Calculated properties

Calculations on monoclinic TaV3Fe4P4 (Pm, no. 6) with r2SCAN yield a mean distance from V to its 15 nearest neighbours of 2.721 Å and a mean distance from Ta to its 15 nearest neighbours of 2.749 Å.